First-principles data

r²SCAN molecular dynamics predicts that the recoil ejection of H from the surface of H-covered Si(110) (one H on each first-layer Si) after incorporating 1.6 HF units per nm² of surface (H recoil perpendicular to and away from the surface, site 0.71 Å below the outermost atom, 1 H–Si surface bond, cell area 1.25 nm², 0 K) (remark: not checked against measurements) has an outward kinetic energy left to the H once it has escaped (estimated after a recoil of 4.434 eV) of 0.13 eV and an outward kinetic energy left to the H once it has escaped (estimated after a recoil of 5.742 eV) of 1.59 eV.